Computed values

amorphous WO3 with 4.1 OH per nm² (a model of tungsten's native oxide), tricarbonyl(trimethylenemethane)ruthenium adsorbed on a full inhibitor layer of acetic acid (bound by AcOH + OH* → C2H3O2* + H2O; 3.4 per nm²), 1.46 nm² cell by transition-state theory on rev-vdW-DF2//r2SCAN+rVV10 (remark: not checked against measurements; one patch of a glass that a learned potential made; with estimated vibrations) => common logarithm of k_des in s⁻¹ for the molecularly adsorbed species leaving intact at 150 °C 12.5